wurtzite AlN with hafnium substituted on 6.25% of cation sites and a compensating cation-vacancy concentration of 2.08% of cation sites, (0001) film, εxx = εyy = +3%, single SQS cell (Al44Hf3N48)
functional: LDA
remark: not checked against measurements
cell parameter a: 3.216 Å
c: 4.835 Å

polar orthorhombic (Pca21) HfO2 with Ti on 6.25% of the cation sites, (111) film at -2% biaxial strain, one quasi-random Hf30Ti2O64 cell
functional: r²SCAN
remark: not checked against measurements
cell parameter a: 5.191 Å
cell parameter b: 4.974 Å
c: 5.011 Å

wurtzite AlN with Cr on 33.3% of the cation sites, stress-free, one quasi-random Al32Cr16N48 cell
functional: LDA
remark: not checked against measurements
cell parameter a: 3.113 Å
c: 4.916 Å

layered hexagonal (held flat) Ga0.75Sc0.25N with B on 4.17% of the cation sites, stress-free, one quasi-random Ga34Sc12B2N48 cell
functional: r²SCAN
remark: not checked against measurements
cell parameter a: 3.363 Å
c: 4.716 Å

TiO2 in the rutile structure, (101) film coherently strained to RuO2, space group P21/c, ideal rutile axes
functional: r2SCAN+rVV10
remark: not checked against measurements
lattice parameter along the a axis: 4.609 Å
unit-cell edge length b: 4.466 Å
lattice constant c: 2.961 Å
V per formula unit: 30.48 Å³
max(abs(α − 90°), abs(β − 90°), abs(γ − 90°)): 0.9 deg

wurtzite Al0.67Sc0.33N with Hf on 18.8% of the cation sites and compensating vacancies on 6.25% of the cation sites, stress-free, one quasi-random Al20Sc16Hf9N48 cell
functional: HSE
remark: not checked against measurements
cell parameter a: 3.488 Å
c: 4.569 Å

polar orthorhombic (Pca21) Hf0.5Zr0.5O2 with Bi on 12.5% of the cation sites and compensating vacancies on 3.12% of the O sites, stress-free, one quasi-random Hf14Zr14Bi4O62 cell
functional: HSE
remark: not checked against measurements
cell parameter a: 5.346 Å
cell parameter b: 5.101 Å
c: 5.130 Å

wurtzite Al0.75Sc0.25N with Ga on 8.33% of the cation sites, stress-free, one quasi-random Al32Sc12Ga4N48 cell
functional: LDA
cell parameter a: 3.204 Å
c: 4.974 Å